PET-OMat-S (machine-learned potential) gives TiTa4Cr5 (space group P4/mmm) a shear modulus (Hill average) of 55.16 GPa, a Young's modulus (Hill average) of 150.5 GPa, an elastic constant C11 of 290.6 GPa, an elastic constant C12 of 135.5 GPa, an elastic constant C13 of 133.5 GPa and an elastic constant C33 of 278.0 GPa.
MACE-MPA-0 (machine-learned potential) gives Sr3Sc2O7 (space group I4/mmm) a shear modulus (Hill average) of 41.85 GPa, a Young's modulus (Hill average) of 111.1 GPa, an elastic constant C11 of 208.9 GPa, an elastic constant C12 of 57.05 GPa, an elastic constant C13 of 60.38 GPa and an elastic constant C33 of 191.7 GPa.